Simulation summary

The (100) surface of CoAu2Zn5 (I4/mmm) (7.9 Å thick film) was studied in HSE06, where its near-Fermi-level density of states (DOS, window half-width ≈ 0.2 eV) equals 0.250 states/eV per atom.